First-principles data

- melt-quenched amorphous InGaZnO$_4$ (quench rate 270 K/ps), In atom (with a share of the trapped electrons; neighbours O at 2.12, 2.17, 2.24 and 2.29 Å; nearest metal Zn at 2.60 Å; 1.85 Å from the defect) at an O vacancy (charge 0; the missing O was bonded to 2 In, 1 Ga and 1 Zn; nearest metals Zn at 1.8 Å, In at 1.9 Å, In at 2.7 Å, Ga at 3.3 Å and Ga at 3.5 Å): HSE06 on r2SCAN geometries (remark: such values missed their lab check, which had only other elements; a learned potential made the glass; includes a lasting rearrangement of the glass) quadrupole coupling C_Q of ¹¹⁵In -377 MHz, field-gradient asymmetry η 0.48